Computed values

Crystal  Symmetry  System  Theory  Result
TiB2  P6/mmm  La on Ti's site  DFT (r2SCAN)  Bader charge of La 1.13 e; magnetic moment of La 0 μB; relaxation volume 18.2 Å³; shortest La-B distance 2.51 Å; shortest La-Ti distance 3.05 Å
hexagonal lanthanum oxide  -  interstitial oxygen next to interstitial oxygen (O_i–O_i), defect charge -2, at the O position coordinated by 6 lanthanum atoms at 2.73 Å  DFT (r2SCAN)  Bader charge of La (one atom 6.9 Å from the defect's centre) 2.06 e